Computed values

1. gallium monosulfide (Pnnm), initial space group P21/c: LDA (remark: doubtful: it includes the strain energy of another functional's geometry) structural energy difference relative to the Pnnm form 0.050 meV/atom
2. diindium selenide (P-3m1): BEEF-vdW (remark: doubtful: it includes the strain energy of another functional's geometry) structural energy difference relative to the Pnnm form -53.54 meV/atom
3. CN (P63mc): HSE (remark: doubtful: it includes the strain energy of another functional's geometry) structural energy difference relative to the Pnnm form 1935 meV/atom